Computed values

When the reaction Ru(cod)* → Ru(cyclo[CCH2CH2CHCHCH2CH2CH])* + H* on Ru(0001) (cod: 1,5-cyclooctadiene) is calculated with r²SCAN+rVV10//rev-vdW-DF2 (remark: the same calculation in rev-vdW-DF2 missed its lab check), the activation barrier relative to the adsorbed reactant is 0.21 eV.
We ran optB88-vdW//r²SCAN+rVV10 on the reaction O-H* + MoCl5 → O-MoCl4* + HCl at a full inhibitor layer of benzenethiol (bound by PhSH + OH* → C6H5S* + H2O; 2.7 per nm²), less one molecule per cell, on amorphous Al2O3 with 7.2 OH per nm² (1.11 nm² cell) (remark: not checked against measurements; one patch of a glass that a learned potential made; the slab has a lower form) and found that its transition-state level, with the zero of energy at the separated reactants is -0.36 eV, its Ea from the adsorbed state is 1.47 eV, its change in transition-state energy on inhibition, inhibited minus uninhibited, most favourable site on each surface is 0.86 eV, its energy of the adsorbed products relative to the separated reactants is -0.82 eV and its ΔE_rxn (separated reactants → separated products) is -0.56 eV.
We ran r²SCAN-D4//ωB97X-D3(BJ) on the gas-phase dissociative ionization e⁻ + MnCp(OH) → Mn(OH) + Cp⁺ + 2 e⁻ (remark: not checked against measurements) and found that its thermodynamic threshold (T = 0 K) is 11.29 eV.
We ran PBEsol on the tetragonal P42/nmc phase of HfO2 in which aluminum replaces 6.25% of the cations, filling consecutive cation planes normal to the polar phase's b axis one at a time, and 1.56% of the oxygen atoms are removed for charge balance (Hf30Al2O63 supercell, zero stress) (remark: the same calculation in r2SCAN+rVV10 missed its lab check; the tetragonal cell is distorted, and is tetragonal only on average; the cell is held, and may deform if free; linear only in small fields) and found that its one third of the trace of the static dielectric tensor at fixed strain is 41.5, its smallest principal component of the clamped static dielectric tensor is 21.1, its intermediate principal low-frequency dielectric constant at constant strain, ionic plus electronic is 43.2 and its largest principal static relative permittivity ε^S is 60.3.
We ran ωB97M-V//ωB97X-D3(BJ) on the gas-phase reaction HfI4 + cyclo[NHSiH2NHSiH2] → Hf(NHSiH2NHSiH2I)I3 (second reactant: a molecular model of a silazane ring of two Si; surface modeled: silicon nitride) and found that its quantum tunnelling correction factor at 100 °C from the Eckart model for the highest transition state is 1, its quantum tunnelling correction factor at 200 °C from the Eckart model for the highest transition state is 1, its quantum tunnelling correction factor at 300 °C from the Eckart model for the highest transition state is 1 and its quantum tunnelling correction factor at 400 °C from the Eckart model for the highest transition state is 1.
When the gas-phase dissociation n-C3F7⁺ → C3F6⁺ + F (parent molecule: heptafluoropropyl radical) is calculated with ωB97M-V//ωB97X-D3(BJ) (remark: not checked against measurements), the reaction energy for dissociation at 0 K is 3.76 eV.
When dissociative electron attachment to gas-phase AlF(OH)2 yielding F⁻ and Al(OH)2 is calculated with CCSD(T)//ωB97X-D3(BJ) (remark: not checked against measurements), the thermodynamic threshold (T = 0 K) is 3.46 eV.
We ran r²SCAN-D4//ωB97X-D3(BJ) on the electron-induced dipolar dissociation of gaseous SF2 into F⁻ and SF⁺ (remark: not checked against measurements) and found that its thermodynamic threshold (T = 0 K) is 10.54 eV.
We ran transition-state theory on ωB97M-V//r²SCAN+rVV10 on the reaction [C5H13O2Si]* + Mo(CO)6 → [C5H13O2Si]Mo(CO)5* + CO at a full inhibitor layer of trimethoxy(propyl)silane (bound by Si(nPr)(OMe)3 + H* → SiC5H13O2* + CH4O; 2.8 per nm²) on a-SiO2 with an OH site density of 4.1 sites/nm² (lateral cell area 1.45 nm², under 10 Pa of gas) (remark: not checked against measurements; one patch of a glass that a learned potential made; the slab has a lower form; with estimated vibrations) and found that its log10 of the site-normalised net rate (s⁻¹) at 150 °C, parallel reactions not considered is -12.6, its log10 of the site-normalised net rate (s⁻¹) at 250 °C, parallel reactions not considered is -10.3 and its log10 of the site-normalised net rate (s⁻¹) at 350 °C, parallel reactions not considered is -8.7.
When free-standing single layer of 1T-SnSe2 with one adsorbed tin atom is calculated with dielectric-dependent range-separated hybrid r²SCAN (remark: depends on the cell's size; such values missed their lab check), the (2+/+) thermodynamic transition level above the valence band edge is 0.98 eV, the (2+/+) thermodynamic transition level below the conduction band edge is 1.38 eV, the vacuum-aligned ε(+2/+1) is -6.07 eV, the (+/0) thermodynamic transition level above the valence band edge is 1.47 eV, the (+/0) thermodynamic transition level below the conduction band edge is 0.89 eV and the vacuum-aligned ε(+1/0) is -5.57 eV.
When the reaction MoO2Cl2 → MoO2Cl* + Cl* (dissociative adsorption) on bare Ir(111) (1.02 nm² cell) is calculated with r²SCAN+rVV10 (remark: this method missed its lab check on barriers; a higher saddle may lie on the way; the saddle covers only a later part of the step), the activation energy from the start of the reaction path is 0.04 eV, the ΔE‡ measured from the infinitely separated reactants is -2.44 eV and the reverse barrier is 0.21 eV.
We ran rev-vdW-DF2 on the reaction hfac* → CHC(CF3)O* + CF3CO* on Rh(111) (hfac: hexafluoroacetylacetonate) (remark: not checked against measurements) and found that its ΔEr (each adsorbed species calculated separately) is -0.02 eV.
We ran LAK on r²SCAN geometries on an In atom (bonded to 6 O at 2.08 to 2.42 Å) in amorphous indium gallium zinc oxide with an atomic ratio of In:Ga:Zn = 3:2:1 (defect-free quenched configuration #1) (remark: such values missed their lab check, which had only other elements; a learned potential made the glass) and found that its ¹¹⁵In C_Q is -165 MHz.
We ran LC-ωPBE-D3(BJ)/SMD//B3LYP-D4 on the GeH(OH)2-GeH3 + HF reaction in water (Ge-Ge cleavage, Ge cluster model) (microsolvated by 3 extra waters, 1 mol/L etchant, direct reaction without forming an adduct, not the most favorable path found) (remark: this method missed its lab check; ωB97M-V's barriers for Ge and SiGe are far above those from measured etch rates) and found that its Δ‡G at 25 °C (greatest increase from the reactants or any preceding local minimum) is 160.8 kJ mol⁻¹.
When gaseous BH2(SiMe3) (name: (trimethylsilyl)borane) is calculated with ωB97M-V//ωB97X-D3(BJ), the proportion of B 2p character in the vertically ionised molecular orbital is 34 %, the proportion of Si 3p character in the vertically ionised molecular orbital is 24 %, the proportion of C 2p character in the vertically ionised molecular orbital is 18 %, the proportion of H 1s character in the vertically ionised molecular orbital is 14 %, the fraction of the orbital vacated by vertical ionization not spanned by the occupied free-atom shells is 5 % and the r_rms of the orbital vacated on vertical ionisation is 1.9 Å.
When WF6 in solid form (molecular crystal, space group Pnma, Z = 4) is calculated with rev-vdW-DF2 (remark: this method missed its lab check on differences between like compounds; the volume may be wrong, to judge by measurements; this functional's sublimation energies depend on the pseudopotentials), the sublimation energy excluding zero-point and thermal contributions is 38.0 kJ mol⁻¹, the enthalpy of sublimation at 298 K is 32.9 kJ mol⁻¹, the energy required to separate the crystal into isolated molecules frozen at their crystal geometry is 38.0 kJ mol⁻¹ and the monomer relaxation energy E(optimized) − E(crystal geometry) is 0.0 kJ mol⁻¹.
We ran B2GP-PLYP-D3(BJ)//ωB97X-D3(BJ) on the gas-phase dissociative ionization e⁻ + AsCl2(NHtBu) → AsCl(NHtBu) + Cl⁺ + 2 e⁻ (remark: not checked against measurements) and found that its thermodynamic threshold (T = 0 K) is 16.17 eV.
We ran r²SCAN+rVV10 with PBEsol's Born charges and ε∞ on BaTiO3 perovskite ((001) film clamped to the lattice of SrVO3, space group P4mm, pseudocubic axes a ≤ b, single domain at 0 K and fixed strain) (remark: this method missed its lab check; the cell is polar, so this may be a frozen ferroelectric's response) and found that its out-of-plane dielectric constant between fields of ±1 MV/cm is 16.5, its out-of-plane induced polarization at 1 MV/cm (stiffer sense) is 1.37 μC/cm² and its energy density ∫E dP on charging to 1 MV/cm in the stiffer of the two out-of-plane directions is 0.68 J/cm³.
When cleavage of adsorbed cyclo[CH(SiCl)CHCHCHCH] into adsorbed cyclopentadienyl and adsorbed SiCl on the Si-terminated NbSi2(10-12) surface is calculated with harmonic transition-state theory on RPBE//rev-vdW-DF2 (remark: the barrier may be too low, as DFT didn't follow the whole path), the log10(k1/s⁻¹), forward step, T = 200 °C is 9.9, the log10(k1/s⁻¹), forward step, T = 300 °C is 10.6, the log10(k1/s⁻¹), forward step, T = 400 °C is 11.1 and the log10 of the reverse rate coefficient in s⁻¹ per surface site at 300 °C, for unit coverages of the reacting species is 4.9.
When polar o-HfO2 with 6.25% of the cations replaced by Pb and 3.12% of the O sites left vacant as compensation (σ = 0, Hf30Pb2O62 SQS (one configuration), homogeneous P reversal through Pbcm, O anions traversing the metal planes) is calculated with LDA (remark: not checked against measurements), the energy barrier to polarisation reversal, ΔEb is 138.3 meV per formula unit, the energy difference between the reversed and initial states at fixed dopant positions is 0.1 meV per formula unit and the Psp (half the switching charge along c) is 63.9 μC/cm².
We ran optB88-vdW//rev-vdW-DF2 on *AlFI2 → *AlFI + *I on Al3Ti(110) (Al-terminated) (remark: this method puts whole depositions too far uphill) and found that its ΔEr (each adsorbed species calculated separately) is 0.17 eV.
When cadmium at the silicon position (Cd(Si)) in beta-Si3N4 (spin magnetic moments of 2 and 1 μB in charge states 0 and -1, respectively) is calculated with DD-r²SCAN (remark: the spin is unsure), the (0/-) thermodynamic transition level above the valence band edge is 1.26 eV and the (0/-) thermodynamic transition level below the conduction band edge is 5.70 eV.
We ran PBEsol (partly with r²SCAN force constants) + T-matrix and Boltzmann transport on an interstitial phosphorus atom (P(i)) in MgO (1×10²⁰ cm⁻³ of defects in the +3 charge state, neglecting phonon-carrier scattering) (remark: the same calculation in r2SCAN missed its lab check on dopants that give free carriers; the defect's scattering is probably a little low) and found that its average phonon-defect scattering rate at 2 THz is 21 ns⁻¹, its average phonon-defect scattering rate at 3 THz is 110 ns⁻¹, its average phonon-defect scattering rate at 4 THz is 290 ns⁻¹, its average phonon-defect scattering rate at 6 THz is 420 ns⁻¹, its average phonon-defect scattering rate at 8 THz is 300 ns⁻¹ and its average phonon-defect scattering rate at 12 THz is 350 ns⁻¹.
When wurtzite GaN with a Sc cation site fraction of 16.7% and every dopant column along c fully occupied (Ga40Sc8N48 cell at zero stress, uniform ferroelectric switching through the h-BN-like structure) is calculated with PBEsol, the Psp (half the switching charge along c) is 125.4 μC/cm².